Simulation summary

The reaction Hf* + 4 F* + SiCl4(g) → Hf vacancy + HfF3Cl(g) + SiFCl3(g) at a top Hf atom (originally bonded to 5 F and 1 O) on amorphous HfO$_{2}$ surface with an F coverage of 6.7 nm⁻² (1.19 nm^2 surface supercell) was studied in ωB97M-V//r2SCAN+rVV10 (remark: r2SCAN+rVV10 missed its lab check on which materials etch; one patch of a glass that a learned potential made; the surface is metastable, as it has a lower form), where its ΔE$_{overall}$ per atom removed equals 4.14 eV. Within ωB97M-V//r2SCAN+rVV10, the reaction Li* + F* + HNMe2(g) → Li vacancy + Li(NMe2)(g) + HF(g) at a top Li atom (originally bonded to 5 F) on LiF(100) (1.18 nm² cell) (remark: r2SCAN+rVV10 missed its lab check on which materials etch) is found to have a ΔE$_{overall}$ per atom removed of 5.80 eV. Within RPBE//r2SCAN+rVV10, the reaction Hf* + 4 F* + CH3CN(g) → Hf vacancy + HfF4(CH3CN)(g) at a top Hf atom (originally bonded to 6 F) on HfF4(100) (1.52 nm² cell) (remark: not checked against measurements) is found to have a ΔE$_{overall}$ per atom removed of 0.31 eV. Within RPBE//r2SCAN+rVV10, the reaction Mg* + 2 Cl* + C2H6(g) → Mg vacancy + MgCl(C2H5)(g) + HCl(g) at a top Mg atom (originally bonded to 5 Cl) on MgCl$_{2}$(10$\bar{1}$4) facet (1.56 nm^2 surface supercell) (remark: r2SCAN+rVV10 missed its lab check on which materials etch) is found to have a ΔE$_{overall}$ per atom removed of 4.23 eV. The etch reaction ZrF4(s) + C2H6(g) → ZrF3(C2H5)(g) + HF(g) of bulk solid phase of ZrF$_{4}$ in C2/c was studied in r2SCAN+rVV10, where its ΔE$_{overall}$ per atom removed equals 5.03 eV. The reaction Al* + 3 F* + Hacnac(g) → Al vacancy + AlF2(acnac)(g) + HF(g) (acnac = 4-iminopent-2-en-2-olate) at a top Al atom (originally bonded to 3 O and 3 F) on F-terminated α-Al$_{2}$O$_{3}$(0001) (15.3 F/nm²) (1.37 nm^2 surface supercell) was studied in RPBE//r2SCAN+rVV10 (remark: r2SCAN+rVV10 missed its lab check on which materials etch), where its ΔE$_{overall}$ per atom removed equals 1.66 eV. Within rev-vdW-DF2//r2SCAN+rVV10, the reaction Zr* + 4 F* + 2 HBr(g) → Zr vacancy + ZrF2Br2(g) + 2 HF(g) at a top Zr atom (originally bonded to already come out onto the surface, 6.4 Å from its site, and has 6 F) on fluorinated monoclinic ZrO$_{2}$($\bar{1}$11) surface at a F coverage of 18.0 nm⁻² (reconstructed surface, 1.33 nm² cell) (remark: r2SCAN+rVV10 missed its lab check on which materials etch; the surface has many rebuilt forms, and lower ones may exist; the surface is metastable, as it has a lower form) is found to have a ΔE$_{overall}$ per atom removed of 2.46 eV. Within ωB97M-V//r2SCAN+rVV10, the reaction Al* + 3 F* + Hhfac(g) → AlF2(hfac)(g) + HF(g) at the added Al atom (originally bonded to 5 F) on α-AlF3(01-12) with one added AlF3 unit (1.92 nm² cell) (remark: r2SCAN+rVV10 missed its lab check on which materials etch) is found to have a ΔE$_{overall}$ per atom removed of 2.39 eV. The reaction In* + 3 F* + 3 SiCl4(g) → In vacancy + InCl3(g) + 3 SiFCl3(g) at a top In atom (originally bonded to 3 O and 3 F) on fluorinated bixbyite In2O3(111), with 3.4 F per nm² (1.78 nm² cell) was studied in rev-vdW-DF2//r2SCAN+rVV10 (remark: r2SCAN+rVV10 missed its lab check on which materials etch), where its ΔE$_{overall}$ per atom removed equals 2.34 eV. Within ωB97M-V//r2SCAN+rVV10, the etch reaction ZrF4(s) + 2 HCOOH(g) → ZrF2(HCOO)2(g) + 2 HF(g) of bulk solid phase of ZrF$_{4}$ in C2/c (remark: only r2SCAN+rVV10 has a lab check's verdict) is found to have a ΔE$_{overall}$ per atom removed of 2.96 eV. Within r2SCAN+rVV10, the etch reaction ZnO(s) + 2 HCl(g) + en(g) → ZnCl2(en)(g) + H2O(g) (en = ethylenediamine) of bulk solid phase of ZnO in P63mc is found to have a ΔE$_{overall}$ per atom removed of -1.67 eV. The reaction Co* + 2 Cl* + 2 H(Me2amd)(g) → Co(Me2amd)2(g) + 2 HCl(g) (Me2amd = N,N'-dimethylacetamidinate) at the added Co atom (originally bonded to 4 Cl) on CoCl$_{2}$(10$\bar{1}$4) with a single CoCl$_{2}$ unit added (1.49 nm^2 surface supercell) was studied in rev-vdW-DF2//r2SCAN+rVV10 (remark: r2SCAN+rVV10 missed its lab check on which materials etch; another spin state is close in energy; its electronic state is in doubt), where its ΔE$_{overall}$ per atom removed equals 1.34 eV. The etch reaction NiCl2(s) + 2 PEt3(g) → NiCl2(PEt3)2(g) of bulk solid phase of NiCl$_{2}$ in R-3m was studied in rev-vdW-DF2//r2SCAN+rVV10 (remark: only r2SCAN+rVV10 has a lab check's verdict; another spin state is close in energy), where its ΔE$_{overall}$ per atom removed equals -1.59 eV. Within r2SCAN+rVV10, the reaction Al* + 3 F* + 3 Hacac(g) → Al vacancy + Al(acac)3(g) + 3 HF(g) at a top Al atom (originally bonded to 4 F and 2 O) on a-AlOF (reconstructed surface, 1.39 nm² cell) (remark: this method missed its lab check on which materials etch; one site of one small amorphous model) is found to have a ΔE$_{overall}$ per atom removed of 4.37 eV. The reaction Sc* + 3 F* + Sn(acac)2(g) → Sc vacancy + ScF2(acac)(g) + SnF(acac)(g) at a top Sc atom (originally bonded to 6 F) on hexacoordinate site on the (100) face of ScF$_{3}$ (1.62 nm^2 surface supercell) was studied in rev-vdW-DF2//r2SCAN+rVV10 (remark: r2SCAN+rVV10 missed its lab check on which materials etch; includes a rearrangement of the surface; the vacancy's form may be peculiar to r2SCAN+rVV10), where its ΔE$_{overall}$ per atom removed equals 3.27 eV. Within ωB97M-V//r2SCAN+rVV10, the reaction Ga* + 3 F* + 2 Sn(acac)2(g) → Ga vacancy + GaF(acac)2(g) + 2 SnF(acac)(g) at a top Ga atom (originally bonded to 5 F) on GaF$_{3}$(01$\bar{1}$2) slab at its fivefold-coordinated site (2.01 nm^2 surface supercell) (remark: r2SCAN+rVV10 missed its lab check on which materials etch) is found to have a ΔE$_{overall}$ per atom removed of 3.07 eV. The reaction Sn* + 4 F* + Al(CH3)3(g) → Sn vacancy + SnF3(CH3)(g) + AlF(CH3)2(g) at a top Sn atom (originally bonded to 6 F) on SnF$_{4}$(001) facet (1.65 nm^2 surface supercell) was studied in r2SCAN+rVV10 (remark: this method missed its lab check on which materials etch), where its ΔE$_{overall}$ per atom removed equals 2.70 eV. The reaction Zn* + 2 F* + Hhfac(g) → ZnF(hfac)(g) + HF(g) at the added Zn atom (originally bonded to 5 F) on ZnF2(110) with one added ZnF2 unit (1.65 nm² cell) was studied in RPBE//r2SCAN+rVV10 (remark: r2SCAN+rVV10 missed its lab check on which materials etch), where its ΔE$_{overall}$ per atom removed equals 0.48 eV. Within r2SCAN+rVV10, the reaction La* + 3 F* + 2 SiI4(g) → La vacancy + LaFI2(g) + 2 SiFI3(g) at a top La atom (originally bonded to 9 F) on LaF$_{3}$(0001) facet (1.33 nm^2 surface supercell) (remark: this method missed its lab check on which materials etch) is found to have a ΔE$_{overall}$ per atom removed of 5.22 eV. Within r2SCAN+rVV10, the reaction Ni* + 2 Hhfac(g) → Ni(hfac)2(g) + H2(g) at the added Ni atom (originally bonded to 3 Ni) on Ni(111) with an adatom (1.30 nm² cell) (remark: not checked against measurements; a structure isn't fully relaxed; another spin state is close in energy) is found to have a ΔE$_{overall}$ per atom removed of -1.15 eV. The reaction Ga* + 3 F* + 3 HI(g) → Ga vacancy + GaI3(g) + 3 HF(g) at a top Ga atom (originally bonded to 3 F and 2 O) on β-Ga$_{2}$O$_{3}$(010) slab with a fluorinated surface holding 11.6 F per nm² (1.37 nm^2 surface supercell) was studied in rev-vdW-DF2//r2SCAN+rVV10 (remark: r2SCAN+rVV10 missed its lab check on which materials etch; the surface is metastable, as it has a lower form), where its ΔE$_{overall}$ per atom removed equals 2.28 eV.